AuSi15C16 (space group Cm) | HSE06 | calculated bandgap 1.13 eV
Ba3Nd4O9 (space group Cc, monoclinic) | HSE06 (remark: 4f levels left out) | calculated bandgap 4.91 eV
AsN9 (space group P21/c, monoclinic) | DD-r²SCANH with spin-orbit coupling | calculated bandgap 6.05 eV
CdV2O6 (cadmium metavanadate) (space group Pnma, orthorhombic) | HSE06 | calculated bandgap 3.79 eV